Calculated properties

rutile magnesium fluoride (space group P4$_{2}$/mnm), neutral V$_{F}$, biaxially strained by -1.6% in the (001) plane, cell of 24 atoms; PBE; net spin magnetisation per cell 1 μB; highest spin moment of any atom 0.040 μB